| crystal | symmetry | theory | result |
|---|---|---|---|
| YMnCo₄ | F4̄3m | DFT (r2SCAN) | mean atoms-in-molecules (AIM) basin volume for Y 13.4 Å^3; mean atoms-in-molecules (AIM) basin volume for Mn 13.9 Å^3; mean atoms-in-molecules (AIM) basin volume for Co 14.1 Å^3 |
| AgAuAl2Te4 | I-42m | r2SCAN+rVV10 | mean atoms-in-molecules (AIM) basin volume for Ag 24.4 Å^3; mean atoms-in-molecules (AIM) basin volume for Au 28.9 Å^3; mean atoms-in-molecules (AIM) basin volume for Al 9.0 Å^3; mean atoms-in-molecules (AIM) basin volume for Te 42.0 Å^3 |
| CaNi₄Au₈ | I4/mmm | DFT (r2SCAN) | mean atoms-in-molecules (AIM) basin volume for Ca 12.6 Å^3; mean atoms-in-molecules (AIM) basin volume for Ni 11.2 Å^3; mean atoms-in-molecules (AIM) basin volume for Au 19.2 Å^3 |
| manganese tris(metaphosphate) | P1̄ | r2SCAN+U | mean atoms-in-molecules (AIM) basin volume for Mn 8.0 Å^3; mean atoms-in-molecules (AIM) basin volume for P 2.9 Å^3; mean atoms-in-molecules (AIM) basin volume for O 15.8 Å^3 |
| C14H15N3OS2 | P-1 | r2SCAN+rVV10 | mean atoms-in-molecules (AIM) basin volume for C 9.0 Å^3; mean atoms-in-molecules (AIM) basin volume for H 6.3 Å^3; mean atoms-in-molecules (AIM) basin volume for O 17.7 Å^3; mean atoms-in-molecules (AIM) basin volume for N 12.6 Å^3; mean atoms-in-molecules (AIM) basin volume for S 28.7 Å^3 |
| Sc2CoSn2 | C2/m | DFT (r2SCAN) | mean atoms-in-molecules (AIM) basin volume for Sc 12.5 Å^3; mean atoms-in-molecules (AIM) basin volume for Co 19.2 Å^3; mean atoms-in-molecules (AIM) basin volume for Sn 29.0 Å^3 |
| SrAuSi₂ | P2₁/m | DFT (r2SCAN) | mean atoms-in-molecules (AIM) basin volume for Sr 18.1 Å^3; mean atoms-in-molecules (AIM) basin volume for Au 25.2 Å^3; mean atoms-in-molecules (AIM) basin volume for Si 20.4 Å^3 |
| Sc3Ni8Bi | P3m1 | DFT (r2SCAN) | mean atoms-in-molecules (AIM) basin volume for Sc 10.6 Å^3; mean atoms-in-molecules (AIM) basin volume for Ni 14.0 Å^3; mean atoms-in-molecules (AIM) basin volume for Bi 21.7 Å^3 |
| luneburgite Mg₃[BPO₄(OH)₃]₂·6H₂O | - | r2SCAN+rVV10 | mean atoms-in-molecules (AIM) basin volume for Mg 4.6 Å^3; mean atoms-in-molecules (AIM) basin volume for H 1.7 Å^3; mean atoms-in-molecules (AIM) basin volume for B 1.1 Å^3; mean atoms-in-molecules (AIM) basin volume for P 2.8 Å^3; mean atoms-in-molecules (AIM) basin volume for O 15.4 Å^3 |
| K₂ThF₆ | Immm | DFT (r2SCAN) | mean atoms-in-molecules (AIM) basin volume for K 18.9 Å^3; mean atoms-in-molecules (AIM) basin volume for Th 17.4 Å^3; mean atoms-in-molecules (AIM) basin volume for F 16.1 Å^3 |
| ScCo₄Al₃ | P4/mmm | DFT (r2SCAN) | mean atoms-in-molecules (AIM) basin volume for Sc 9.2 Å^3; mean atoms-in-molecules (AIM) basin volume for Co 17.6 Å^3; mean atoms-in-molecules (AIM) basin volume for Al 6.3 Å^3 |
| CaNi₄Ga | Cmmm | DFT (r2SCAN) | mean atoms-in-molecules (AIM) basin volume for Ca 12.4 Å^3; mean atoms-in-molecules (AIM) basin volume for Ni 14.0 Å^3; mean atoms-in-molecules (AIM) basin volume for Ga 14.9 Å^3 |
| LiBiP₂O₇ | P2₁ | DFT (r2SCAN) | mean atoms-in-molecules (AIM) basin volume for Li 3.3 Å^3; mean atoms-in-molecules (AIM) basin volume for Bi 18.0 Å^3; mean atoms-in-molecules (AIM) basin volume for P 2.9 Å^3; mean atoms-in-molecules (AIM) basin volume for O 16.6 Å^3 |
| CoRh₅Ir₄ | P4/mmm | DFT (r2SCAN) | mean atoms-in-molecules (AIM) basin volume for Co 10.5 Å^3; mean atoms-in-molecules (AIM) basin volume for Rh 13.4 Å^3; mean atoms-in-molecules (AIM) basin volume for Ir 14.9 Å^3 |
| Mg₅Rh₆P | Immm | DFT (r2SCAN) | mean atoms-in-molecules (AIM) basin volume for Mg 5.1 Å^3; mean atoms-in-molecules (AIM) basin volume for Rh 21.9 Å^3; mean atoms-in-molecules (AIM) basin volume for P 13.3 Å^3 |
| Sr₂CuAtO₆ | I4/m | r2SCAN+U | mean atoms-in-molecules (AIM) basin volume for Sr 16.6 Å^3; mean atoms-in-molecules (AIM) basin volume for Cu 8.6 Å^3; mean atoms-in-molecules (AIM) basin volume for At 12.4 Å^3; mean atoms-in-molecules (AIM) basin volume for O 13.4 Å^3 |
| Ba5In2Bi | I4/mcm | DFT (r2SCAN) | mean atoms-in-molecules (AIM) basin volume for Ba 36.6 Å^3; mean atoms-in-molecules (AIM) basin volume for In 52.2 Å^3; mean atoms-in-molecules (AIM) basin volume for Bi 66.4 Å^3 |
| C₁₄H₁₂CdN₄O₅S₂ | C2/c | r2SCAN+rVV10 | mean atoms-in-molecules (AIM) basin volume for Cd 15.5 Å^3; mean atoms-in-molecules (AIM) basin volume for C 9.6 Å^3; mean atoms-in-molecules (AIM) basin volume for O 17.8 Å^3; mean atoms-in-molecules (AIM) basin volume for N 16.5 Å^3; mean atoms-in-molecules (AIM) basin volume for H 4.5 Å^3; mean atoms-in-molecules (AIM) basin volume for S 30.7 Å^3 |
| RbVF4·2H2O | C2/c | r2SCAN+U | mean atoms-in-molecules (AIM) basin volume for Rb 26.3 Å^3; mean atoms-in-molecules (AIM) basin volume for V 7.9 Å^3; mean atoms-in-molecules (AIM) basin volume for O 17.3 Å^3; mean atoms-in-molecules (AIM) basin volume for H 1.5 Å^3; mean atoms-in-molecules (AIM) basin volume for F 16.2 Å^3 |
| Zr₃Fe₂In₃ | P6̄2m | DFT (r2SCAN) | mean atoms-in-molecules (AIM) basin volume for Zr 15.8 Å^3; mean atoms-in-molecules (AIM) basin volume for Fe 18.4 Å^3; mean atoms-in-molecules (AIM) basin volume for In 24.1 Å^3 |
| CaPt4Ge2 | P42/mnm | DFT (r2SCAN) | mean atoms-in-molecules (AIM) basin volume for Ca 13.0 Å^3; mean atoms-in-molecules (AIM) basin volume for Pt 20.0 Å^3; mean atoms-in-molecules (AIM) basin volume for Ge 14.0 Å^3 |
| TlAgThBr₆ | P3̄1c | r2SCAN+rVV10 | mean atoms-in-molecules (AIM) basin volume for Tl 32.5 Å^3; mean atoms-in-molecules (AIM) basin volume for Ag 20.1 Å^3; mean atoms-in-molecules (AIM) basin volume for Th 21.4 Å^3; mean atoms-in-molecules (AIM) basin volume for Br 40.2 Å^3 |
| Hf₅Mn₄Rh | P4/mmm | DFT (r2SCAN) | mean atoms-in-molecules (AIM) basin volume for Hf 14.8 Å^3; mean atoms-in-molecules (AIM) basin volume for Mn 17.6 Å^3; mean atoms-in-molecules (AIM) basin volume for Rh 20.9 Å^3 |
| IrV₂S₆ | P1̄ | r2SCAN+rVV10 | mean atoms-in-molecules (AIM) basin volume for Ir 14.7 Å^3; mean atoms-in-molecules (AIM) basin volume for V 8.6 Å^3; mean atoms-in-molecules (AIM) basin volume for S 22.2 Å^3 |